First-principles data

Calculations on Al2CdIn2O8Zn in Cm, No. 8 with r²SCAN+rVV10 yield an energy of mixing from CdZnIn4O8 and CdZnAl4O8 in the R3m structure of 71.65 meV/atom.
With r²SCAN+rVV10, we obtain for AlCdIn3O8Zn in R3m, No. 160 (remark: doubtful: the cell and its end members may not have kept one structure) an energy of mixing from CdZnIn4O8 and CdZnAl4O8 in the R3m structure of 58.27 meV/atom.